* a-InGaZnO$_4$ model prepared by cooling at 270 K/ps, H atom (neighbours Zn at 1.65 Å (which has 3 O), Ga at 1.80 Å (4 O); nearest O at 2.48 and 2.53 Å) at an O vacancy holding one H (charge +1; as H on metal; the missing O was bonded to 1 In and 2 Zn; nearest metals Zn at 1.8 Å, In at 2.2 Å, Zn at 2.3 Å, In at 2.8 Å and Ga at 3.1 Å): r2SCAN (remark: such values missed their lab check, which had only other elements; a learned potential made the glass; includes a lasting rearrangement of the glass) ²H quadrupole coupling constant C_Q 0.069 MHz, quadrupole asymmetry parameter η 0.16